Computed values

Calculations on Ag5InSnSb (#25) (+3% biaxial strain in the (001) plane, other dimensions held) with DFT-LDA yield a N(E) within ~0.2 eV of EF of 0.312 states/eV per atom, a strain energy per atom of 21.12 meV atom⁻¹ and an average in-plane stress (tensile positive) of 5.457 GPa.

With LDA+SOC, we obtain for Nb a N(E) within ~0.2 eV of EF of 1.487 states/eV per atom and an average vF of 5.692 10⁵ m/s.

With GFN1-xTB (tight binding), we obtain for Ge5Si (#156) (-2% biaxial strain in the (0001) plane) (remark: without LO-TO splitting) a top zone-centre optical mode of 340 cm^-1.

With GGA-PBE, we obtain for a 2D slab of Mo2SSe3 (+2% uniaxial strain in its plane, at right angles to a shortest lattice vector, other dimensions held) (remark: doubtful) a conduction band minimum below the vacuum level of 4.03 eV.